DFT results

| crystal | space group | measured | method | remark | energy of formation [eV/atom] |
|---|---|---|---|---|---|
| MnFePd3Ni3 | Amm2 | - | MACE-MPA-0 (machine-learned potential) | - | -0.10 |
| PtAgCuIn | Pmmm | - | GGA-PBEsol | - | -0.17 |
| HfSi | P6₃/mmc, hexagonal | HfSi (Pnma): formation enthalpy -142 kJ/mol (298 K) | PET-OMat-S (machine-learned potential) | - | -0.15 |
| Zr₃V₂S₂Se₈ | P3m1, trigonal | - | optB88-vdW | doubtful: it includes the strain energy of another functional's geometry | -1.13 |
| GaC₂N | P222₁, orthorhombic | - | GGA-PBEsol | - | 0.63 |
| CoZr₃Ni₂Si₃ | P3m1, trigonal | - | vdW-DF-C09 | doubtful: it includes the strain energy of another functional's geometry | -0.48 |
| La₄PdNiO₈ | C2/m, monoclinic | - | GGA-PBE | not the ground state | -2.47 |
| RuCo₆Ni | Pm, monoclinic | - | GGA-PBE | doubtful: it includes the strain energy of another functional's geometry | 0.11 |
| RuCoPdSi₆ | P3m1, trigonal | - | PET-OMat-S (machine-learned potential) | - | -0.33 |
| In₅GaSbAs₅ | Cm, monoclinic | - | MACE-MPA-0 (machine-learned potential) | - | -0.23 |
| SnZnTe2 | P4mm | - | rev-vdW-DF2 | - | -0.04 |
| AuInSi | I4mm, tetragonal | - | rev-vdW-DF2 | - | 0.19 |
| Pt₂GeNi | Pmn2₁, orthorhombic | - | WC | doubtful: it includes the strain energy of another functional's geometry | -0.18 |
| Au₄Al₅Zn₃ | P4̄2m, tetragonal | - | GGA-PBE | - | -0.33 |
| Pb₂SnTiO₆ | Pmm2, orthorhombic | - | GGA-PBE | - | -1.85 |
| SnCdF₄ | R3̄m, rhombohedral | - | SevenNet-0 (machine-learned potential) | - | -2.18 |